Calculated properties

Compound & Space group & System & Method & Remark & Substitutional energy [eV] \\
\hline
TaNb2Mo3 & P4/mmm, tetragonal & vanadium atom occupying a niobium lattice site, substituted fraction x = 1/8 & MACE-MPA-0 (machine-learned potential) & - & 0.20 \\
Au2Ag5Zn4 & C2/m, monoclinic & gallium atom occupying a zinc lattice site (next to 7 Ag, 2 Au and 3 Zn), substituted fraction x = 1/12 & optB88-vdW & doubtful: it includes the strain energy of another functional's geometry & 0.21 \\
Si3Ge2Sn & Cm, monoclinic & gallium atom occupying a tin lattice site (next to 4 Ge), substituted fraction x = 1/6 & r²SCAN & doubtful & -0.35 \\
K4Ta3NbO12 & R-3m & Sr substituting for K (site 1 of 2), 1 in 8 & r2SCAN+rVV10+SOC & - & -2.21 \\
Ti8C5 & R-3m, rhombohedral & tin atom occupying a titanium lattice site (3-fold site), substituted fraction x = 1/16 & r²SCAN & - & 2.27 \\
ordered BaMg0.5Zn1.5Si2 & P-4m2, tetragonal & lithium atom occupying a zinc lattice site (4-fold site), substituted fraction x = 1/12 & SG4 & doubtful: it includes the strain energy of another functional's geometry & 0.27 \\
NaTl2AlF6 & Fm-3m & Zn substituting for Tl, 1 in 8 & HSE & - & 2.05 \\
TaMo3Se8 & Pm, monoclinic & bismuth atom occupying a molybdenum lattice site (site 3 of 3), substituted fraction x = 1/6 & r2SCAN+rVV10 & - & 4.03 \\
Ga2SSeTe & Cc, monoclinic & bromine atom occupying a selenium lattice site, substituted fraction x = 1/6 & WC & doubtful: it includes the strain energy of another functional's geometry & 0.78 \\
Ca2RuIr3Si4 & P-4m2, tetragonal & lanthanum atom occupying a calcium lattice site, substituted fraction x = 1/8 & DFT-LDA & doubtful: it includes the strain energy of another functional's geometry & -0.58 \\
stannite Cu2CdSnSe4 & - & chromium atom occupying a tin lattice site, substituted fraction x = 1/4 & r²SCAN & - & 0.06 \\
Ti6Ga2C & P4/mmm, tetragonal & tungsten atom occupying a titanium lattice site (12-fold site), substituted fraction x = 1/24 & HSE & doubtful: it includes the strain energy of another functional's geometry & 0.44 \\
RuPt9Pd2 & P4/mmm, tetragonal & gold atom occupying a platinum lattice site (site 1 of 4), substituted fraction x = 1/18 & GGA-PBEsol & - & 0.64 \\
In3PAs2 & Pm & S substituting for P (site 1 of 2), 1 in 4 & r2SCAN-L & doubtful: it includes the strain energy of another functional's geometry & -0.07 \\
ordered Cd0.75Hg0.25Se & Pmn21, orthorhombic & sulfur atom occupying a selenium lattice site (site 1 of 3), substituted fraction x = 1/16 & HSE & doubtful: it includes the strain energy of another functional's geometry & 0.03 \\
Y6NiIn2 & P-62m & Ta substituting for Y (14-fold site), 1 in 18 & GGA-PBEsol & - & 1.19 \\
ordered Hf0.75Zr0.25O2 & Pm, monoclinic & phosphorus atom occupying an oxygen lattice site (site 2 of 8), substituted fraction x = 1/16 & r2SCAN+rVV10 & - & 8.48 \\
V2GaC & P63/mmc, hexagonal & chromium atom occupying a vanadium lattice site, substituted fraction x = 1/16 & MACE-MPA-0 (machine-learned potential) & - & 0.67 \\
Sc2GaAl3N6 & P4mm, tetragonal & indium atom occupying an aluminum lattice site (site 3 of 3), substituted fraction x = 1/12 & PET-OMat-S (machine-learned potential) & - & 3.29 \\
4H(b)-TaSe2 & - & bismuth atom occupying a tantalum lattice site (site 1 of 2), substituted fraction x = 1/16 & r2SCAN+D3(BJ) & doubtful: the cells may differ in a second way, such as a distortion that only some of them made, so their differences needn't come from the stated change & 3.37 \\
NbPt3 & P21/m & Ag substituting for Nb (site 2 of 2), 1 in 8 & r²SCAN & - & 2.90 \\
ordered Ta0.5Nb0.5C & P-3m1, trigonal & chlorine atom occupying a carbon lattice site (next to 4 Nb and 1 Ta), substituted fraction x = 1/16 & SevenNet-l3i5 (machine-learned potential) & - & 1.16 \\
ZrSnS3Se & Imm2, orthorhombic & lead atom occupying a tin lattice site, substituted fraction x = 1/4 & GGA-PBEsol & - & 1.05 \\
In2NP & Cm, monoclinic & selenium atom occupying a phosphorus lattice site (site 3 of 3), substituted fraction x = 1/9 & MACE-MPA-0 (machine-learned potential) & - & -0.39 \\
Ca3Zn2Ga9 & C2/m & Zr substituting for Ca (12-fold site), 1 in 6 & MACE-MPA-0 (machine-learned potential) & - & 0.86 \\
Zr2Ta2MoC5 & C2/m, monoclinic & nitrogen atom occupying a carbon lattice site (next to 6 Ta), substituted fraction x = 1/15 & r2SCAN+SOC & doubtful: it includes the strain energy of another functional's geometry & -0.96 \\
SnSb2Te4 & R-3m, rhombohedral & selenium atom occupying a tellurium lattice site (3-fold site), substituted fraction x = 1/16 & rVV10 & - & -0.11 \\
FeCoNi4S8 & I-4m2, tetragonal & bismuth atom occupying a sulfur lattice site (next to 1 Co and 3 Ni), substituted fraction x = 1/16 & PET-OMat-S (machine-learned potential) & - & 1.16 \\
RuPdGa2 & Fm-3m, cubic & gold atom occupying a ruthenium lattice site, substituted fraction x = 1/8 & GGA-PBEsol & - & 0.87 \\
Pb2OClI & C2/m & N substituting for O, 1 in 6 & r²SCAN & - & 4.70 \\
Ruddlesden–Popper Sr3Ti2O7 & - & zirconium atom occupying a titanium lattice site, substituted fraction x = 1/8 & PET-OMat-S+D3(BJ) (machine-learned potential) & - & -0.30 \\
SrRhPdP2 & I-4m2, tetragonal & zinc atom occupying a palladium lattice site, substituted fraction x = 1/5 & MACE-MPA-0 (machine-learned potential) & - & 0.77 \\